Crystal & System & Method & Remark & Result \\
\hline
amorphous In-Zn oxide (In:Zn = 2:1) & In atom (bonded to 5 O at 2.09 to 2.32 Å), defect-free, quenched sample 3 & LAK on r²SCAN geometries & such values missed their lab check, which had only other elements; a learned potential made the glass & ¹¹⁵In C_Q 427 MHz \\
indium zinc oxide (amorphous, 1 In per 3 Zn) & In atom (bonded to 5 O; 3.97 Å from the defect) at interstitial H (charge -1; as H on metal; nearest metals Zn at 1.6 Å, Zn at 1.7 Å, In at 3.0 Å, Zn at 3.0 Å and In at 3.1 Å) & LAK on r²SCAN geometries & such values missed their lab check, which had only other elements; a learned potential made the glass; the structure isn't a minimum in HSE06; usually not the lowest form at this charge & ¹¹⁵In C_Q 103 MHz \\
amorphous In-Ga-Zn-O (In:Ga:Zn = 4:1:1) & In atom (bonded to 5 O; 3.20 Å from the defect) at an O vacancy (charge +2; the missing O was bonded to 2 In and 1 Zn; nearest metals Zn at 1.9 Å, In at 1.9 Å, In at 2.3 Å, In at 3.1 Å and In at 3.2 Å) & HSE06 on r²SCAN geometries & such values missed their lab check, which had only other elements; a learned potential made the glass & ¹¹⁵In C_Q -242 MHz \\
amorphous In-Ga-Zn oxide (In:Ga:Zn = 3:2:1) & In atom (neighbours O at 2.09, 2.12, 2.21, 2.33 and 2.45 Å; H at 1.85 Å; nearest metal Zn at 3.10 Å; 1.85 Å from the defect) at interstitial H (charge -1; as H on metal; nearest metals In at 1.9 Å, In at 1.9 Å, Zn at 2.3 Å, In at 2.7 Å and Ga at 3.3 Å) & r2SCAN & such values missed their lab check, which had only other elements; a learned potential made the glass; usually not the lowest form at this charge & ¹¹⁵In C_Q -299 MHz; asymmetry parameter of the nuclear quadrupole interaction 0.25 \\
indium gallium oxide (amorphous, 2 In per 1 Ga) & In atom (bonded to 6 O; 2.69 Å from the defect) at interstitial H (charge +1; as a hydroxyl; nearest metals Ga at 2.6 Å, In at 2.7 Å, In at 2.8 Å, In at 2.8 Å and Ga at 3.1 Å) & HSE06 on r²SCAN geometries & such values missed their lab check, which had only other elements; a learned potential made the glass; the sign means little, as η is near 1 & ¹¹⁵In C_Q -170 MHz \\
glassy InGaZnO$_{4}$ & In atom (bonded to 5 O; 3.44 Å from the defect) at interstitial H (charge +1; as a hydroxyl; nearest metals Zn at 2.6 Å, In at 2.6 Å, Ga at 2.6 Å, In at 2.7 Å and Zn at 2.8 Å) & HSE06 on r²SCAN geometries & such values missed their lab check, which had only other elements; a learned potential made the glass; includes a lasting rearrangement of the glass & ¹¹⁵In C_Q -182 MHz \\
indium gallium oxide (amorphous, 3 In per 1 Ga) & In atom (neighbours O at 2.19, 2.21, 2.21, 2.22 and 2.23 Å; H at 1.78 Å; nearest metal In at 3.11 Å; 1.78 Å from the defect) at an O vacancy with one H 3.6 Å away (charge -1; as H on metal; the missing O was bonded to 3 In and 1 Ga; the metals nearest to the vacant site are Ga at 1.3 Å, In at 1.7 Å, In at 2.6 Å, In at 2.6 Å and In at 3.7 Å) & HSE06 on r²SCAN geometries & such values missed their lab check, which had only other elements; a learned potential made the glass; metals trap two of the electrons, and in HSE06 such forms are almost never as stable as charge +1 & ¹¹⁵In C_Q -276 MHz; asymmetry parameter of the nuclear quadrupole interaction 0.35 \\
indium zinc oxide (amorphous, 5 In per 1 Zn) & In atom (bonded to 5 O; 3.51 Å from the defect) at an O vacancy holding two H (charge 0; as two H on metals; the missing O was bonded to 2 In and 1 Zn; nearest metals Zn at 2.0 Å, In at 2.2 Å, In at 2.5 Å, Zn at 2.7 Å and In at 3.5 Å) & LAK on r²SCAN geometries & such values missed their lab check, which had only other elements; a learned potential made the glass; includes a lasting rearrangement of the glass & ¹¹⁵In C_Q -175 MHz \\
amorphous In2O3 & In atom (neighbours O at 2.05, 2.07 and 2.10 Å; H at 1.75 Å; nearest metal In at 3.40 Å; 1.75 Å from the defect) at interstitial H (charge -1; as H on metal; nearest metals In at 1.7 Å, In at 2.2 Å, In at 2.6 Å, In at 2.8 Å and In at 2.9 Å) & r2SCAN & such values missed their lab check, which had only other elements; a learned potential made the glass; usually not the lowest form at this charge & ¹¹⁵In C_Q -234 MHz; asymmetry parameter of the nuclear quadrupole interaction 0.38 \\
indium gallium oxide (amorphous, 1 In per 1 Ga) & In atom (bonded to 5 O at 2.07 to 2.25 Å) (the higher in coupling of 2 such), defect-free, melt-quenched sample 8 & r²SCAN with semicore states & such values missed their lab check, which had only other elements; a learned potential made the glass & ¹¹⁵In C_Q 333 MHz \\
indium gallium oxide (amorphous, 1 In per 2 Ga) & In atom (bonded to 5 O at 2.10 to 2.22 Å), defect-free, melt-quenched sample 5 & LAK on r²SCAN geometries & such values missed their lab check, which had only other elements; a learned potential made the glass & ¹¹⁵In C_Q 189 MHz \\
amorphous In-Ga-Zn-O (In:Ga:Zn = 2:3:1) & In atom (bonded to 5 O; 3.10 Å from the defect) at an O vacancy holding two H (charge 0; as two H on metals; the missing O was bonded to 1 In and 2 Ga; nearest metals In at 1.9 Å, Ga at 2.0 Å, Ga at 2.5 Å, Ga at 3.2 Å and Ga at 3.6 Å) & r2SCAN & such values missed their lab check, which had only other elements; a learned potential made the glass; includes a lasting rearrangement of the glass & ¹¹⁵In C_Q 176 MHz; asymmetry parameter of the nuclear quadrupole interaction 0.82 \\
amorphous In-Ga-Zn-O (In:Ga:Zn = 1:4:1) & In atom (bonded to 6 O; 3.24 Å from the defect) at interstitial H (charge -1; as H on metal; nearest metals Ga at 1.6 Å, Ga at 1.8 Å, Zn at 2.8 Å, Ga at 3.1 Å and In at 3.2 Å) & HSE06 on r²SCAN geometries & such values missed their lab check, which had only other elements; a learned potential made the glass; usually not the lowest form at this charge & ¹¹⁵In C_Q 131 MHz \\
indium zinc oxide (amorphous, 1 In per 5 Zn) & In atom (bonded to 6 O at 2.11 to 2.44 Å), defect-free, melt-quenched sample 6 & LAK on r²SCAN geometries & such values missed their lab check, which had only other elements; a learned potential made the glass & ¹¹⁵In C_Q 333 MHz \\
amorphous In-Ga-Zn-O (In:Ga:Zn = 10:1:1) & In atom (bonded to 5 O; to 6 O without the defect; 3.04 Å from the defect) at interstitial H (charge -1; as a hydroxyl; nearest metals Ga at 2.7 Å, Zn at 2.7 Å, In at 2.8 Å, In at 3.0 Å and In at 3.2 Å) & r2SCAN & such values missed their lab check, which had only other elements; a learned potential made the glass; it may ionize in a larger cell; metals trap two of the electrons, and in HSE06 such forms are almost never as stable as charge +1; includes a lasting rearrangement of the glass; the sign means little, as η is near 1 & ¹¹⁵In C_Q 182 MHz; asymmetry parameter of the nuclear quadrupole interaction 0.99 \\
amorphous In-Ga-Zn oxide (In:Ga:Zn = 2:1:3) & In atom (bonded to 5 O; to 6 O without the defect; 2.37 Å from the defect) at an O vacancy holding one H (charge +1; as H on metal; the missing O was bonded to 2 In and 2 Zn; nearest metals Zn at 2.0 Å, In at 2.1 Å, In at 2.4 Å, Zn at 2.5 Å and Zn at 3.5 Å) & LAK on r²SCAN geometries & such values missed their lab check, which had only other elements; a learned potential made the glass & ¹¹⁵In C_Q 205 MHz \\
amorphous In-Ga-Zn-O (In:Ga:Zn = 3:1:2) & In atom (with a share of the trapped electrons; neighbours O at 2.10, 2.20, 2.33 and 2.42 Å; nearest metal In at 2.78 Å; 1.88 Å from the defect) at an O vacancy (charge 0; the missing O was bonded to 3 In and 1 Ga; nearest metals In at 1.9 Å, In at 2.1 Å, In at 2.3 Å, Ga at 2.9 Å and Zn at 3.3 Å) & r2SCAN & such values missed their lab check, which had only other elements; a learned potential made the glass & ¹¹⁵In C_Q -363 MHz; asymmetry parameter of the nuclear quadrupole interaction 0.32 \\
amorphous In-Ga oxide (In:Ga = 1:5) & In atom (bonded to 6 O; 4.00 Å from the defect) at an O vacancy holding one H (charge -1; as H on metal; the missing O was bonded to 3 Ga; nearest metals Ga at 1.6 Å, Ga at 1.8 Å, Ga at 2.5 Å, Ga at 3.4 Å and Ga at 3.6 Å) & LAK on r²SCAN geometries & such values missed their lab check, which had only other elements; a learned potential made the glass; metals trap two of the electrons, and in HSE06 such forms are almost never as stable as charge +1; the sign means little, as η is near 1 & ¹¹⁵In C_Q 209 MHz \\
amorphous In-Ga-Zn oxide (In:Ga:Zn = 5:1:3) & In atom (bonded to 6 O at 2.16 to 2.30 Å), defect-free, quenched sample 6 & r²SCAN with semicore states & such values missed their lab check, which had only other elements; a learned potential made the glass & ¹¹⁵In C_Q -158 MHz \\
amorphous In-Ga-Zn-O (In:Ga:Zn = 1:2:1) & In atom (bonded to 5 O at 2.05 to 2.28 Å), defect-free, melt-quenched sample 7 & r²SCAN with semicore states & such values missed their lab check, which had only other elements; a learned potential made the glass & ¹¹⁵In C_Q -95 MHz \\
indium zinc oxide (amorphous, 1 In per 2 Zn) & In atom (bonded to 5 O; 2.29 Å from the defect) at an O vacancy (charge 0; the missing O was bonded to 2 In and 2 Zn; nearest metals Zn at 2.1 Å, Zn at 2.2 Å, In at 2.3 Å, In at 2.6 Å and Zn at 3.3 Å) & HSE06 on r²SCAN geometries & such values missed their lab check, which had only other elements; a learned potential made the glass & ¹¹⁵In C_Q -294 MHz \\